Computed values

orthorhombic ordered Sn0.2Ge0.8Se (space group Pnma)
functional: r2SCAN+rVV10
G-modulus: 20 GPa
tensile modulus: 49 GPa

hexagonal Y3InN2 (space group P63/mmc)
functional: DFT (r2SCAN)
G-modulus: 70 GPa
tensile modulus: 173 GPa

Mn5H2F8 (space group C2/m)
functional: r2SCAN+U
G-modulus: 19 GPa
tensile modulus: 51 GPa

orthorhombic ZnAlON (space group Pmm2)
functional: DFT (r2SCAN)
G-modulus: 80 GPa
tensile modulus: 209 GPa

triclinic Fe9O10 (space group P-1)
functional: r2SCAN+U
G-modulus: 65 GPa
tensile modulus: 172 GPa

tetragonal MgSnAs2 (space group P-4m2)
functional: r2SCAN+rVV10
G-modulus: 25 GPa
tensile modulus: 64 GPa

rhombohedral CaHf3C2N2 (space group R-3m)
functional: DFT (r2SCAN)
G-modulus: 165 GPa
tensile modulus: 392 GPa

Zn6Mn5Ge2SiN14 (space group P1)
functional: DFT (r2SCAN)
G-modulus: 59 GPa
tensile modulus: 159 GPa

hexagonal Ho3Zr2Al4 (space group P63/mcm)
functional: DFT (PBEsol)
G-modulus: 36 GPa
tensile modulus: 94 GPa

hexagonal TlSbO3 (space group P6322)
functional: r2SCAN+rVV10
G-modulus: 26 GPa
tensile modulus: 65 GPa

hexagonal Mg2Nb3AlB12 (space group P6/mmm)
functional: DFT (r2SCAN)
G-modulus: 188 GPa
tensile modulus: 435 GPa

tetragonal Fe2Co (space group I4/mmm)
functional: DFT (r2SCAN)
G-modulus: 105 GPa
tensile modulus: 268 GPa